First-principles data

When cubic InSc3N4 (No. 215) (+1% equibiaxial strain in (111), other strain components zero) is calculated with rev-vdW-DF2 (remark: doubtful), the hole effective mass mh* harmonically averaged over directions is 3.681 m0.

When tetragonal TaAlCa2O6 (No. 87) is calculated with SevenNet-l3i5 (machine-learned potential), the atomic volume is 11.4 Å3/atom.